Simulation summary

Calculations on a surface Mo atom (bonded to 10 Mo, and to C and Si of the adsorbate; 0.1 Å above the adsorbate-free surface's top heavy atom) beside reacted SiMe3(NMe2) (split into C4H12NSi (on Mo) and CH3 (on Mo)) on bare Mo(110) surface (coverage = 0.89/nm2) with r²SCAN+rVV10 (remark: other products may be lower) yield a lower end of the Mo–Mo bond-length range of 2.72 Å, a d_max(Mo–Mo) of 3.21 Å, a Mo–C(ads) bond length of 2.48 Å and a Mo–Si(ads) bond length of 2.69 Å.